Formula, Symmetry, Functional, Remark, Result
Al4PN3, No. 215, PET-OMAD-S (machine-learned potential), -, G_Hill 71.63 GPa; Young's modulus (Voigt–Reuss–Hill average) 186.6 GPa; elastic stiffness c11 216.3 GPa; elastic stiffness c12 128.1 GPa; elastic stiffness c44 99.13 GPa; Hill-averaged Poisson ratio 0.302
Co2OTe, No. 11, SevenNet-0 (machine-learned potential), doubtful, G_Hill 44.45 GPa; Young's modulus (Voigt–Reuss–Hill average) 121.2 GPa; Hill-averaged Poisson ratio 0.363; polycrystalline P-wave velocity 5.171 km s⁻¹; vt (polycrystal) 2.395 km s⁻¹; elastic Debye temperature θD 333.2 K